transition-state theory on rev-vdW-DF2//r²SCAN+rVV10 gives the reaction O-H* + Ru(EtCp)2 → O-Ru(EtCp)* + EtCpH (Ru(EtCp)2 = bis(ethylcyclopentadienyl)ruthenium) at a full inhibitor layer of bis(dimethylamino)dimethylsilane (bound by SiMe2(NMe2)2 + H* → SiC4H12N* + C2H7N; 1.7 per nm²) on amorphous HfO2 with 6.7 OH per nm² (1.19 nm² cell, gas at 10 Pa) (remark: not checked against measurements; a surface atom is drawn up, over an unknown barrier; an unconfirmed saddle; one patch of a glass that a learned potential made; the separated products may be too high; with estimated vibrations) a log10 of the net turnover frequency in s⁻¹ at 150 °C, neglecting competing reactions of -38.3, a log10 of the net turnover frequency in s⁻¹ at 250 °C, neglecting competing reactions of -31.4 and a log10 of the net turnover frequency in s⁻¹ at 350 °C, neglecting competing reactions of -26.6.
transition-state theory on rev-vdW-DF2//r²SCAN+rVV10 gives the reaction [C5H7O2]* + HfCp(OMe)3 → OMe* + [C5H7O2]Hf(C5H5)(OMe)2 (HfCp(OMe)3 = (cyclopentadienyl)trimethoxohafnium) at a full inhibitor layer of acetylacetone (enol) (bound by Hacac + NH2* → C5H7O2* + NH3; 3.4 per nm²) on amorphous Si₃N₄, surface groups: 4.3 NH₂/nm² + 4.3 NH/nm² (1.16 nm² supercell, gas pressure 10 Pa) (remark: not checked against measurements; from a constrained structure, not a true saddle; its edge-sharing tetrahedra may be unusually reactive; one patch of a glass that a learned potential made; the final products' energy is unknown; the slab has a lower form; with estimated vibrations) a log10 of the net turnover frequency in s⁻¹ at 150 °C, neglecting competing reactions of -49.9, a log10 of the net turnover frequency in s⁻¹ at 250 °C, neglecting competing reactions of -41.4 and a log10 of the net turnover frequency in s⁻¹ at 350 °C, neglecting competing reactions of -35.7.